DFT results

Crystal & Symmetry & experiment & Functional & Result \\
\hline
Ca2NiIn8 & P4/mmm & - & DFT-r2SCAN & lightness in the CIE L*a*b* color space 89; CIELAB a* -1; color parameter b* 2; CIELAB chroma 2 \\
orthorhombic PbS & Cmcm & PbS (Fm-3m): band gap 0.41 eV (direct) & GW (G₀W₀@r2SCAN) & calculated bandgap 1.77 eV \\
hexagonal Ti$_{5}$CuSb$_{3}$ & P6$_{3}$/mcm & - & DFT-r2SCAN & volume 17.5 Å3/atom \\
tetragonal La$_{2}$Zn$_{5}$Al$_{3}$ & P$\bar{4}$m2 & - & DFT-r2SCAN & aluminum 3p occupation number per atom 2.5; barycentre of the filled part of the Al 3p band referenced to the Fermi energy -2.80 eV \\
Zr2Ni2Sn & P42/mnm & - & DFT-r2SCAN & optical absorption per unit volume of a small spherical particle in water between 400 and 700 nm 12 μm²/μm³; optical absorption per unit volume of a small spherical particle in water between 700 and 1350 nm 4.0 μm²/μm³ \\
orthorhombic Pb$_{4}$Zr$_{2}$Sb$_{2}$O$_{13}$ & Imm2 & - & DFT-r2SCAN & mean Bader atomic volume of lead 22.1 Å³; mean Bader atomic volume of zirconium 10.0 Å³; mean Bader atomic volume of antimony 8.9 Å³; mean Bader atomic volume of oxygen 13.8 Å³ \\
orthorhombic ordered Hf$_{0.3}$Zr$_{0.7}$ & Immm & - & DFT-r2SCAN & interband imaginary permittivity ε″ at 3 eV 16; interband imaginary permittivity ε″ at 5 eV 7.6 \\
monoclinic Y$_{3}$ONSe$_{2}$ & C2/m & - & r2SCAN shifted to the HSE06 gap & long-wavelength limit of the optical refractive index n$_{∞}$ 2.40; high-frequency relative permittivity 5.77; refractive index at 589 nm 2.53; optical birefringence (λ → ∞) 0.051; birefringence Δn at 589 nm 0.071; Abbe coefficient 14 \\
VW8 & I4/mmm & - & DFT-r2SCAN & mean ε2 over 800–2500 nm (interband only, no Drude term) 26 \\
Zn2GeSiN4 & I-4 & - & DFT-r2SCAN & valence-band separation E$_{v1}$ − E$_{v2}$ 0.10 eV \\
triclinic ordered Ta$_{0.5}$Nb$_{0.5}$Te$_{2}$ & P1 & - & r2SCAN+rVV10 & Fermi-level DOS projected onto Ta 5d orbitals (per eV per Ta atom) 0.67; Fermi-level DOS projected onto Nb 4d orbitals (per eV per Nb atom) 0.61; Fermi-level DOS projected onto Te 5s orbitals (per eV per Te atom) 0.010; Fermi-level DOS projected onto Te 5p orbitals (per eV per Te atom) 0.20 \\
hexagonal Pd$_{6}$Ag$_{2}$Ge & P$\bar{6}$2m & - & DFT-r2SCAN & volume 15.5 Å3/atom \\